Formula  Space group  System  Theory  Remark  Formation enthalpy [eV]
Sr2CuO2At  R-3m  neutral Cu-on-At antisite, 42-atom cell, from the pure elements  DFT (PBEsol)  -  3.94
InSiS3  -  neutral Si-on-In antisite in a sheet, 30-atom cell, from the pure elements  DFT-LDA  doubtful: it includes the strain energy of another functional's geometry  1.18
Ba₃CaGa₃  P6₃/mmc, #194  neutral missing Ca atom, 42-atom cell, μi = μi(pure element)  DFT (r2SCAN)  -  0.24
Hf₆PtTe₂  P31m, #157  neutral Hf-on-Te antisite defect, 27-atom cell, μi = μi(pure element)  DFT (r2SCAN)  -  2.32
BaCdOSe  P6₃mc, #186  neutral interstitial Cd, 32-atom cell, μi = μi(pure element)  DFT (r2SCAN)  -  2.65
LaRu₂SiAs  I4mm, #107  neutral missing Si atom, 25-atom cell, μi = μi(pure element)  PET-OMAD-S (machine-learned potential)  -  4.12
Ru₆Al₅P  Immm, #71  neutral Al-on-Ru antisite defect (next to 6 Al, 2 P and 6 Ru), 24-atom cell, μi = μi(pure element)  DFT (PBEsol)  -  -0.01
ordered IrGa₀.₂Al₀.₈  P4/mmm, #123  neutral Ir-on-Al antisite defect (site 2 of 2), 40-atom cell, μi = μi(pure element)  DFT-LDA  doubtful: it includes the strain energy of another functional's geometry  3.75
Sr₃MnN₃  Cmcm, #63  neutral interstitial N, 28-atom cell, μi = μi(pure element)  hybrid DFT (HSE06)  doubtful: it includes the strain energy of another functional's geometry  0.75
Hf₂Ta₃VC₆  P3m1, #156  neutral missing C atom (site 2 of 6), 48-atom cell, μi = μi(pure element)  r2SCAN+SOC  -  1.36
ordered InAs₀.₇₅Sb₀.₂₅  P1, #1  neutral O interstitial defect, 32-atom cell, μi = μi(pure element)  TPSS  doubtful: it includes the strain energy of another functional's geometry  -0.91
ZrAg₂In  Fm3̄m, #225  neutral missing In atom, 32-atom cell, μi = μi(pure element)  r2SCAN+SOC  doubtful  1.75
HfGeO₄  P4/nbm, #125  neutral missing O atom, 48-atom cell, μi = μi(pure element)  MACE-MPA-0+D3(BJ) (machine-learned potential)  -  4.22
ordered Ga₀.₆₂₅Al₀.₃₇₅As₀.₇₅Sb₀.₂₅  Pm, #6  neutral Al-on-Sb antisite defect (next to 1 Al and 3 Ga), 32-atom cell, μi = μi(pure element)  hybrid DFT (HSE06)  doubtful: it includes the strain energy of another functional's geometry  2.27
ordered LaZn₂Sn₀.₅Ge₁.₅  P4̄m2, #115  neutral missing La atom, 30-atom cell, μi = μi(pure element)  DFT (r2SCAN)  -  2.49
Hf₄C₃O  Cmmm, #65  neutral interstitial C, 32-atom cell, μi = μi(pure element)  DFT (PBEsol)  -  3.98
Sr₂PtH₆  Cmce, #64  neutral missing Sr atom, 36-atom cell, μi = μi(pure element)  DFT-LDA  doubtful: it includes the strain energy of another functional's geometry  6.84
SrCa₆Mg₂  P4/mmm, #123  neutral missing Sr atom, 36-atom cell, μi = μi(pure element)  hybrid DFT (HSE06)  doubtful: it includes the strain energy of another functional's geometry  2.08
Sc₁₀Ga₃Bi₃  P6̄2m, #189  neutral Sc-on-Bi antisite defect, 32-atom cell, μi = μi(pure element)  SOGGA  doubtful: it includes the strain energy of another functional's geometry  3.05
Ti₄ZnInN₂  P6̄m2, #187  neutral missing In atom, 32-atom cell, μi = μi(pure element)  DFT (PBEsol)  -  2.26
SrPt₄ZnSb  P1̄, #2  neutral missing Zn atom, 42-atom cell, μi = μi(pure element)  hybrid DFT (HSE06)  doubtful: it includes the strain energy of another functional's geometry  1.45
NiCu2Al  Cm  neutral Cu-on-Ni antisite, 36-atom cell, from the pure elements  DFT (PBEsol)  -  0.27
Nb5Mn  P4/mmm  neutral Nb vacancy (next to 4 Mn and 10 Nb), 24-atom cell, Nb-rich  DFT (r2SCAN)  -  3.74
La₃PdSn₃Ge₂  P31m, #157  neutral missing Sn atom, 27-atom cell, μi = μi(pure element)  DFT-LDA  doubtful: it includes the strain energy of another functional's geometry  1.39